DFT results

At the GLLB-SC level, Ruddlesden-Popper Sr2ZrO4 [I4/mmm] (-0.8% uniaxial strain along [001]) (remark: doubtful) shows an effective mass of electrons of 0.62 mₑ.